r2SCAN gives Sc2CoZn [Fm-3m] a formation energy of -0.33 eV/atom.